Calculated properties

compound, symmetry, case, theory, result
C16H12N2O8PtS4, P-1, at 4 GPa, HISS+SOC, mean electron effective mass 1.02 m_e
Fe5Al6, Immm, -, DFT (r2SCAN), net magnetic moment 0.68 μB/atom